Simulation summary

AgCuHgSnSe4 (I-4) by r²SCANh → calculated electronic band gap 0.28 eV
tetragonal ordered MgGa<sub>2</sub>Sn<sub>0.75</sub>Si<sub>0.25</sub>N<sub>4</sub> (I-4m2) by r²SCANh → calculated electronic band gap 2.72 eV
orthorhombic AlH<sub>2</sub>Y<sub>2</sub> (Cmcm), (061) slab by r2SCAN → work function Φ 3.54 eV
trigonal CV<sub>2</sub> (P-3m1) by r²SCAN+rVV10 → E<sub>f</sub> -0.58 eV per atom; vs lab value: CV2 (phase not stated): formation enthalpy = -147.5 kJ/mol, or -0.5096 eV/atom (298 K)
hexagonal Ni<sub>7</sub>P<sub>4</sub> (P-6m2) by r2SCAN → E<sub>f</sub> -0.51 eV per atom
triclinic InO<sub>4</sub>V (P-1), (111) slab by r2SCAN → surface formation energy 0.81 J/m^2
tetragonal B<sub>2</sub>Ta<sub>3</sub> (P4/mbm), (201) slab by r2SCAN (remark: on (201), next to Ta) → DFT-r2SCAN reaction barrier for CH<sub>4</sub> dissociation starting from the free molecule and clean surface 0.45 eV, dissociation barrier of adsorbed CH<sub>4</sub> (r2SCAN) 0.62 eV, TS energy for CH<sub>4</sub> bond scission calculated with the r2SCAN meta-GGA 0.45 eV, DFT-r2SCAN energy of side-by-side CH<sub>4</sub> dissociation products -1.74 eV
monoclinic Na<sub>2</sub>Se<sub>3</sub>Sn (P2<sub>1</sub>/c) by r²SCAN+rVV10 → bulk modulus B 18 GPa
trigonal As<sub>2</sub>Sn<sub>2</sub>Te<sub>5</sub> (P-3m1) by HSE06 → calculated smallest valence-to-conduction band separation at the same k-point 0.31 eV, calculated E<sub>g</sub> (with SOC) 0.14 eV
HfPtZn (Pnma), (210) surface by PBEsol → work function Φ 4.28 eV
beta-SSn (Cmcm), neutral sulfur vacancy, S-rich by r²SCAN+rVV10 → formation energy 2.31 eV
trigonal ordered SrIn<sub>1.5</sub>Al<sub>0.5</sub> (P3m1) by r2SCAN → total magnetic moment per atom 0.00 Bohr magnetons per atom
tetragonal Ba<sub>3</sub>Lu<sub>2</sub>O<sub>7</sub> (I4/mmm) by r2SCAN → G 56 GPa, elastic modulus (E) 142 GPa
monoclinic N<sub>3</sub>Sr<sub>2</sub>Ta (C2/c) by r2SCAN → D<sub>calc</sub> 6.20 g/cm³, ΔE vs. competing phases -156 meV per atom, cohesive energy (E<sub>coh</sub>) 5.68 eV per atom
CsCl-type CaHg (Pm-3m) by r²SCAN+rVV10 → E<sub>f</sub> -0.61 eV per atom; vs lab value: formation enthalpy = -114 kJ/mol (298 K, Knudsen effusion mass spectrometry)
BaOsGa3 (Pm-3m), (310) surface by r2SCAN (remark: perhaps lowered by a distortion) → surface formation energy 1.08 J/m^2
monoclinic C<sub>3</sub>ScTa<sub>2</sub> (C2/m), (131) slab by r2SCAN → E<sub>ad</sub> (intact H<sub>2</sub>, r2SCAN) -0.16 eV
monoclinic Ga<sub>9</sub>La<sub>2</sub>Rh<sub>3</sub> (C2/c) by r2SCAN → G 63 GPa, elastic modulus (E) 160 GPa
Ti4GaN2 (P63/mmc), (10-13) surface by r2SCAN → work function Φ 3.64 eV
rhombohedral CrGaO<sub>3</sub> (R-3) by r²SCAN+U → site magnetic moment (max.) 2.43 μB, magnetization 0.00 T, energy gain of the FM state over the most stable alternative spin configuration -37 meV per magnetic atom
hexagonal GeSmZn (P6<sub>3</sub>/mmc) by r2SCAN (remark: 4f moments left out) → total magnetic moment per atom 0.00 Bohr magnetons per atom
rhombohedral ordered Zr<sub>0.75</sub>Ti<sub>0.25</sub>N (R-3m), helium in an interstitial position by PBEsol → E<sub>bind</sub> (single He interstitial) -4.01 eV, partial atomic volume of a single added He atom 6.5 Å^3, He-induced change in net cell magnetic moment (one atom added) 0.00 μB
orthorhombic CSbTi<sub>3</sub> (Cmcm), face: (0 1 0), rich: Sb by r2SCAN → minimum surface energy among (010) terminations at the Sb-rich end of the chemical potential range 0.47 J/m^2, WF of the (010) termination with the lowest surface energy at the Sb-rich chemical potential limit 4.80 eV
orthorhombic BO<sub>6</sub>Sc<sub>3</sub> (Cmc2<sub>1</sub>), ion: O, by: vacancy, directions: 3 by r²SCAN (on a learned potential's structures, which DFT didn't relax again where its forces were small, with any size correction from that potential's own relaxations) (remark: here with no correction for the supercell's size) → migration barrier E<sub>m</sub> for 3D O diffusion by the vacancy mechanism 1.01 eV
orthorhombic NSiV<sub>3</sub> (Cmcm) by PBEsol → G 115 GPa, elastic modulus (E) 296 GPa
tetragonal Ag<sub>2</sub>CdSnTe<sub>4</sub> (I-42m) by r²SCAN+rVV10 (remark: without spin-orbit coupling) → calculated electronic band gap 0.15 eV
tetragonal InPt<sub>6</sub>Zn (P4/mmm) by r2SCAN → total magnetic moment per atom 0.00 Bohr magnetons per atom
tetragonal CFe<sub>9</sub>Ga<sub>4</sub>La (I4/mcm) by r2SCAN → bulk modulus B 130 GPa
tetragonal GeK<sub>2</sub>MgTe<sub>4</sub> (I-42m) by r²SCAN+rVV10 → total magnetic moment per atom 0.00 Bohr magnetons per atom
SrNi2Ga2 (I4/mmm) by r2SCAN → E<sub>f</sub> -0.40 eV per atom
monoclinic AgInMg<sub>2</sub>Se<sub>4</sub> (Cm) by the study of doping limits (r²SCAN, against HSE06's band edges) → n-type Fermi-level limit below E<sub>C</sub> -0.14 eV, VBM-referenced Fermi energy at the hole-doping limit 0.33 eV, higher of the two doping limits, each measured into the gap from its band edge 0.33 eV
tetragonal ordered Mg<sub>0.5</sub>Hg<sub>0.25</sub>Zn<sub>0.25</sub>Se (I-42m) by derived from a search for surface states (r²SCAN+rVV10) (remark: may differ on a face or cut of like energy) → bulk bandgap retention at the surface with a semilocal functional 96 %